the reaction RhCl3* → RhCl2* + Cl* on Al/Rh-terminated RhAl(110) precovered with 15.8 Rh per nm², 1.01 nm² cell by harmonic transition-state theory on r2SCAN+rVV10//rev-vdW-DF2 (remark: the same calculation in rev-vdW-DF2 missed its lab check on clean surfaces' barriers; the surface itself rearranges; it may split as it lands; may be too fast, as any rise to the separated fragments isn't counted) => log10(k$_{1}$/s⁻¹), forward step, T = 200 °C 10.2, log10(k$_{1}$/s⁻¹), forward step, T = 300 °C 10.7, log10(k$_{1}$/s⁻¹), forward step, T = 400 °C 11.0
fluorinated wurtzite ZnO(10-10), with 11.9 F per nm², surface O atom (bonded to 4 Zn; 1.5 Å below the adsorbate-free surface's top heavy atom) beside reacted SiHCl3 (split into Cl2HSi (on O) and Cl (on Zn)), coverage 0.75 per nm² by r2SCAN ΔSCF on r2SCAN+rVV10 geometries (remark: its lab check passed, but had no case like this; the surface is metastable, as it has a lower form; other products may be lower) => binding energy E$_{b}$ of the oxygen 1s level with respect to the vacuum level of the surface without adsorbates (calibrated to one measured line) 537.42 eV, O 1s binding energy shift relative to the substrate peak 0.25 eV, O 1s initial-state shift vs. the substrate line -0.06 eV, O 1s final-state shift vs. the substrate line 0.31 eV
elementary step SiH$_{3}$N(CH$_{3}$)$_{2}$* → SiH$_{2}$N(CH$_{3}$)$_{2}$* + H* over Co/Si-terminated CoSi(100) with 20.5 Co adatoms per nm², slab cell with a surface area of 1.17 nm² by rev-vdW-DF2 (remark: a reactant or product has no intact minimum) => length of the breaking Si-H bond in the transition state 1.97 Å, modulus of the imaginary harmonic frequency of the transition structure on a rigid slab 365 1/cm, net Bader charge on the adsorbate in the activated complex 0.01 e
SiHCl$_{3}$ adsorbed on silicon-terminated IrSi(011) (lattice axes b < a < c) with a precoverage of 19.1 Ir per nm², slab cell with a surface area of 1.57 nm² by rev-vdW-DF2 (remark: the surface itself rearranges; it may split as it lands) => net adsorbate charge (Bader partitioning of the electron density) 0.09 e, adsorbate-induced work function change -0.49 eV, maximum harmonic vibrational wavenumber of the adsorbate 2161 1/cm
α-alumina (R-3c), Ta$_{i}$, M$_{tot}$ = 1 μ_B at q = +2, M$_{tot}$ = 2 μ_B at q = +1 by DD-r2SCAN (remark: one charge is never the lowest (negative U); such values missed their lab check) => vertical luminescence energy for conduction-band electron capture, initial defect charge +2 2.70 eV, vertical photoionisation energy for electron release from charge state +1 5.02 eV, vertical luminescence energy for valence-band hole capture, initial defect charge +1 5.13 eV, vertical photoionisation energy for hole release from charge state +2 7.45 eV
ZB gallium arsenide, Si$_{Ga}$-O$_{As}$ complex, charge +2, Cs symmetry, local vibrational mode: the 2nd highest of 4 by r2SCAN => vibrational frequency in the harmonic approximation 394 1/cm, harmonic vibrational frequency (64-site supercell, single k-point) 397 1/cm, harmonic frequency with the defect's ²⁸Si replaced by ³⁰Si 384 1/cm, harmonic vibrational frequency with ¹⁸O substituted for ¹⁶O at the defect O atom 393 1/cm
monoclinic hafnium oxide, S$_{O}$-F$_{O}$ complex, q = 0, S = 1/2, 3-fold and 3-fold coordinated O sites with mean Hf–O distances of 2.08 and 2.08 Å, approximate C1 symmetry by DD-PBE0 on HSE06 geometries (remark: this charge is never the stable one) => spin population summed over all F atoms 0.05 electrons, spin population summed over all Hf atoms 0.65 electrons, spin population summed over all O atoms 0.28 electrons, spin population summed over all S atoms 0.02 electrons
4H-silicon carbide, Va$_{C}$-Ge$_{Si}$ complex, most stable configuration of each charge state by DD-r2SCAN (remark: not checked against measurements) => relaxation volume in charge state +2 with the Fermi level at the valence band maximum 1.9 Å3, Ω$_{rel}$ for q = +2 with E$_{F}$ at the conduction-band minimum 2.9 Å3, change in formation energy per unit tensile biaxial strain in the (001) plane for charge state +2 with the Fermi level at the valence band maximum -87 meV/%, dE_f/dε for uniaxial stress ∥ [100] (ε > 0 in tension, q = +2, E$_{F}$ = E$_{VBM}$, min. over orientations) -60 meV/%, max. dE_f/dε over orientations (uniaxial stress ∥ [100], tensile ε > 0, q = +2, E$_{F}$ = E$_{VBM}$) -22 meV/%
ruthenium at a Σ7 (321)[-111] symmetrical tilt grain boundary in face-centered cubic iridium, substitutional at Ir site, 1.21 solute atoms/nm² by PBEsol + Landauer transport (remark: the same calculation in r2SCAN missed its lab check on pure metals' clean boundaries; the solute hardly binds there; the solute's site lies off the boundary plane; may not be converged) => segregation-induced change in GB specific resistance 0.022 fΩ m², area-specific resistance 0.746 fΩ m², mean electron reflection probability 60.1 %, Landauer conductance per unit area 0.8057 ×10¹⁵ S/m²
hafnium carbide (HfC) (Fm-3m), vacancy-mediated migration of Sb, C-site substitutional–vacancy pair, vacancy also on the C site by RPBE on r2SCAN geometries (remark: the same calculation in r2SCAN missed its lab check) => activation energy for diffusion with a frozen-in vacancy concentration 3.43 eV
alpha-calcium fluoride, O$_{F}$-O$_{F}$ complex, charge +1, D2h symmetry, local vibrational mode: the highest of 2, mainly a stretch of O-O by r2SCAN => vibrational frequency in the harmonic approximation 1184 1/cm, vibrational frequency in the harmonic approximation with both oxygen atoms of the defect as oxygen-18 rather than oxygen-16 1116 1/cm
TiN(001)/HfO$_{2}$(010)/TiN(001) heterostructure with HfO$_{2}$ in the monoclinic phase, Ti atom (bonded to 4 N at 2.02 to 2.10 Å and 1 O at 2.35 Å; 2.2 Å from the defect's centre; in the electrode's outer plane) at an N vacancy (in the electrode's outer plane) in a stack by PBEsol ΔSCF on r2SCAN geometries (remark: atoms' shifts narrowly missed their lab check; one small model of the interface; the stack has a lower, rebuilt form) => Ti 2p CLS vs. the same atom with the defect absent -0.28 eV, initial-state contribution to the Ti 2p core-level shift relative to the same atom without the defect -0.29 eV, final-state (screening) contribution to the Ti 2p binding energy shift relative to the same atom in the defect-free structure 0.01 eV
rutile (titanium dioxide), Au$_{Ti}$, μ$_{tot}$(q = -2) = 1 μB, μ$_{tot}$(q = -3) = 0 μB, q = -2 in a metastable atomic configuration by HISS (remark: depends on the cell's size; the host also self-traps holes; a lower state was found; such values missed their lab check) => PL FWHM (0 K, hole capture, initial charge -3) 0.46 eV
wurtzite aluminum nitride, N$_{i}$-N$_{i}$ complex, charge -1, spin 1/2, about C1 symmetry, nucleus: N with 4 Al at 1.84 to 2.00 Å, 2.32 Å from the atom with the most spin by r2SCAN on HSE06 geometries => ¹⁴N quadrupole coupling constant e²qQ/h 0.58 MHz, spin density integrated over the atom's Voronoi cell 0.106 electrons
C on O's site with added H near the interface of amorphous SiO2 on amorphous InGaZnO4, 2.5 Å into the amorphous InGaZnO4 from interface 2 by HSE06 (remark: one site in one model; the passivant doesn't stay bonded at the defect; this method missed its lab check) => isotropic 115In hyperfine splitting constant of the atom bearing the most spin density, in the +6 charge state 7161.1 MHz
C (Fd-3m), Mg on C's site next to O on C's site, charge -1, spin 1/2, about Cs symmetry, nucleus: C with 4 C at 1.48 to 1.55 Å, 1.48 Å from the atom with the most spin, mean of 2 alike by HSE06 => isotropic ¹³C hyperfine coupling constant -27.0 MHz, b(¹³C) (where A∥ = a + 2b) 1.28 MHz, spin density integrated over the atom's Voronoi cell -0.001 electrons, atomic s spin population ρ$_{s}$ (PAW sphere) -0.004 electrons, p-projected spin magnetization within the atom's PAW sphere -0.016 electrons
Cl-exchanged α-quartz SiO$_{2}$(0001) (9.7 geminal silanols per nm², 6.3 OH→Cl exchanges per nm²), one impact of a neutral 25 eV Ar atom, incidence along the normal, b = 1.97 Å to Cl at height 2.7 Å above the top and b = 1.32 Å to H at height 1.7 Å above the top, aimed 0.1 Å from the highest Si atom, slab at 0 K, depths referenced to the host's highest atom, positive below, negative above by r2SCAN molecular dynamics (remark: one trajectory, not a mean) => projectile depth position (t = 37.8 fs) -2.03 Å, projectile depth position (t = 44.2 fs) -1.44 Å, projectile depth position (t = 51.1 fs) -0.94 Å, projectile depth position (t = 89.9 fs) -0.58 Å, projectile depth position (t = 211.4 fs) -1.01 Å, projectile depth position (t = 290.9 fs) -1.95 Å
ZnInGaO4 (R3m), As on Zn's site, ordered model, charge +3, no free-carrier scattering, 1e20 defects/cm³ by PBEsol (partly with r2SCAN force constants) + T-matrix and Boltzmann transport (remark: the same calculation in r2SCAN missed its lab check on dopants that give free carriers; the defect's scattering is probably a little low; the real, disordered material conducts heat much less well) => ⟨τ$_{ph}$-def⁻¹⟩ at 0.5 THz (IFC perturbation only) 0.082 ns⁻¹, ⟨τ$_{ph}$-def⁻¹⟩ at 1 THz (IFC perturbation only) 1.8 ns⁻¹
germanium-I, Sn$_{Ge}$-S$_{Ge}$ complex, at the measured lattice, charge +2, atom: S with 3 Ge at 2.49 to 2.50 Å and 1 Sn at 2.65 Å, part of the defect by r2SCAN ΔSCF (remark: such values missed their lab check, which had only other elements; one k-point can split like atoms by about 0.3 eV) => S 2p BE shift due to initial-state effects, relative to the S-on-Ge defect at q = 0 1.24 eV
aqueous cleavage of the Si-O bond of Si(CH=CH2)(CH3)2-OSiH3 (a cluster model of a silylated oxide or low-k film) by HF2⁻, 3 additional explicit water molecules, 1 M etchant, direct pathway without an adduct, not the lowest path found by ωB97M-V/C-PCM//B3LYP-D4 (remark: this method missed its lab check) => ΔG‡(25 °C, largest rise from reactants or any earlier minimum) 94.6 kJ mol⁻¹
the reaction HCOOH* → HCOO* + H* on Rh(211) precovered with 2.8 CH2CHCH2 per nm², 1.07 nm² cell by harmonic transition-state theory on RPBE//rev-vdW-DF2 (remark: any barrier to entering the layer is left out) => log10 of the reactive sticking probability at 300 °C, assuming no blocking by the layer -8.3
Al(CH3CH(CH2)CH3)(iPr-amd) adsorbed on Al-terminated NiAl(100), iPr-amd: N,N'-diisopropylacetamidinate by rev-vdW-DF2 (remark: this method missed its lab check) => reaction energy to form it from solid aluminum and gaseous CH$_{4}$, NH$_{3}$ and H$_{2}$ 5.67 eV
amorphous 10:1:1 indium-gallium-zinc oxide, In atom (bonded to 5 O; 3.65 Å from the defect) at interstitial H (charge +1; as a hydroxyl; nearest metals In at 2.8 Å, Zn at 2.8 Å, In at 2.9 Å, Ga at 3.4 Å and In at 3.7 Å) by LAK on r2SCAN geometries (remark: such values missed their lab check, which had only other elements; a learned potential made the glass; includes a lasting rearrangement of the glass) => C_Q(¹¹⁵In) -151 MHz
reaction Ru(chd)(CO)3* → Ru(CO)3* + chd* on Ru(0001) precovered with 3.8 CO per nm², 1.59 nm² cell, chd: 1,3-cyclohexadiene by optB88-vdW//rev-vdW-DF2 (remark: the same calculation in rev-vdW-DF2 missed its lab check on clean surfaces' barriers; only an estimate, as no saddle converged; the clean surface's value is doubtful) => TS energy shift, covered minus clean surface, gas-referenced 0.06 eV
splitting of surface-bound Si$_{2}$Cl$_{6}$ into adsorbed SiCl$_{2}$SiCl$_{3}$ and one chlorine adatom on the silicon-terminated (10-12) face of NbSi$_{2}$ precovered with 5.2 bromine atoms per square nanometer, slab cell with a surface area of 1.53 nm² by harmonic transition-state theory on RPBE//rev-vdW-DF2 (remark: DFT didn't follow the whole path; may be too fast, as any rise to the separated fragments isn't counted) => log10 of the reactive sticking probability at 300 °C, assuming no blocking by the layer -23.5
a shorted capacitor of polar (Pca21) HfO2 (001) between W(110) electrodes, 8 cation planes thick, bcc W strained to fit the film, abrupt single-domain model, polarization counted from cubic fluorite, with 1 O added for each outermost cation at its top interface, polarized away from the top interface by TASK on r2SCAN+rVV10 geometries (remark: not checked against measurements) => out-of-plane electric field E$_{film}$ (negative if opposed to the polarization P) 0.7 MV/cm
bromine solute at the Σ5 (210)[001] coincidence-site-lattice symmetric tilt boundary in bcc molybdenum, solute on the roomiest Mo site, 0.89 nm² of boundary per solute atom by r2SCAN (remark: this method missed its lab check) => solute binding energy relative to a substitutional site in bulk Mo, negative if bound -1.29 eV
F-covered Si(110) with one adatom bound to each topmost Si, etch step F2(g) → F (on the site's neighbour Si) + F (on the site's own Si), with the surface's Si-Si parted (the first reaction of F2 near the Si-Si back bond of (*Si)(*SiF)2SiF), A$_{cell}$ = 1.25 nm² by r2SCAN+rVV10 => transition-state shift in the cell's outward dipole moment, referenced to the surface before the step -0.06 e Å, change in surface-normal dipole per cell with products adsorbed vs. the pre-reaction surface (outward positive) -0.03 e Å
rebonded SB-stepped Si(001)-2×1 surface (otherwise bare), reaction Br* + H* → HBr(g) (recombinative desorption) at the two atoms of the upper terrace's last dimer (Si-Br and Ge-H), in-plane supercell area 4.73 nm² by rev-vdW-DF2//r2SCAN+rVV10 (remark: not checked against measurements; a structure isn't fully relaxed; other bonds change too; the steps were kept buckled, though a level form with spins is lower in some methods) => overall reaction energy, products separated 2.13 eV, energy of desorption of the gaseous product 0.07 eV
polar orthorhombic (Pca21) Hf0.5Zr0.5O2 with Ge on 6.25% of the cation sites and Ce on 6.25% of the cation sites, stress-free, one quasi-random Hf14Zr14Ge2Ce2O64 cell by r2SCAN+rVV10 => direction-averaged clamped-strain static permittivity 25.9, low-frequency dielectric constant along [100], the long axis, at constant strain 20.7, strain-clamped static dielectric constant ε$_{bb}$ 27.7, ε$_{33}$^S (static, polar axis c) 29.1
AlH(CH$_{3}$)$_{2}$ adsorbed on Al-terminated RuAl(100) precovered with 13.0 F per nm², slab cell with a surface area of 1.07 nm² by RPBE//rev-vdW-DF2 (remark: the same calculation in rev-vdW-DF2 missed its lab check on clean surfaces; the surface itself rearranges) => adsorption energy E$_{ads}$ (negative = bound) -0.76 eV
amorphous 1:4:1 indium-gallium-zinc oxide, Ga atom (bonded to 4 O; 3.77 Å from the defect) at interstitial H (charge -1; as a hydroxyl; nearest metals Zn at 2.4 Å, Ga at 2.4 Å, Ga at 2.4 Å, Ga at 2.5 Å and Ga at 2.7 Å) by r2SCAN (remark: not checked against measurements; a learned potential made the glass; metals trap two of the electrons, and in HSE06 such forms are almost never as stable as charge +1; includes a lasting rearrangement of the glass; without the cell's charged background, about 0.2 eV higher per unit of positive charge; with the core hole its sign may differ) => ΔE$_{B}$(Ga 1s, initial state) with respect to the pristine-film Ga average -0.09 eV, initial-state chemical shift of the Ga 1s XPS binding energy from the same atom's defect-free value -0.17 eV